First-principles data

compound	symmetry	system	method	remark	result
RbSm$_2$CuSe$_4$	Cmcm, no. 63	-	r²SCAN	-	hydrogenic donor binding energy 62.7 meV; orbit radius of a donor electron in the hydrogenic model 7.8 Å; ε$_{static}$ (point-charge screening) 14.9
UCoAl4	P-62m	-	r²SCAN	-	crystallographic density D$_x$ 6.81 g/cc; signed distance to the hull of all other phases (positive above) 25 meV/atom; energy of cohesion 4.44 eV/atom; DOS at the Fermi level 0.53 per eV per atom
NaLiTe	Pnma	(010) surface	HSE06, as a correction to r2SCAN+rVV10	-	ionisation potential at the HSE06 level 4.98 eV; HSE06 electron affinity 1.52 eV
CuMg$_2$AlS$_4$	I-42m, no. 121	-	HSE	-	magnetization M 0.00 μ_B/atom
β-InSe	P63/mmc	-	r2SCAN+rVV10	-	shear modulus of elasticity 15 GPa; E 38 GPa
CuP$_2$	P2$_1$/c, no. 14	-	r2SCAN+rVV10	-	magnetization M 0.00 μ_B/atom
La$_3$Ni$_2$Sn$_3$	Cmcm, no. 63	-	r2SCAN+rVV10	-	magnetization M 0.00 μ_B/atom
Y4PtTe	Pnma	-	r²SCAN	-	average volume per atom 26.9 Å3/atom
Ruddlesden-Popper Sr$_2$IrO$_4$	-	-	r²SCAN	-	elongation of the crystal's equilibrium form 1; ECS flatness 1.37; proportion of the equilibrium particle surface occupied by the dominant facet type 42 %; area-averaged γ of the equilibrium crystal shape (ECS) 0.906 J/m2; formation energy at a particle size of 5 nm -2.083 eV/atom; equilibrium morphology sphericity 0.87
CaLa$_5$S$_8$	I-4, no. 82	-	r2SCAN+rVV10	60% if the elements aren't told apart	proportion of the equilibrium particle surface occupied by the dominant facet type 33 %
LiAgIn2Te4	I-4	-	HSE06+D3	-	calculated smallest direct gap 1.86 eV; calculated fundamental gap including spin–orbit effects 1.58 eV; crystallographic density D$_x$ 5.63 g/cc; signed distance to the hull of all other phases (positive above) -2 meV/atom
PdB$_{12}$S$_{11}$O$_{54}$	P1, no. 1	-	r2SCAN+rVV10	-	calculated E$_g$ 1.24 eV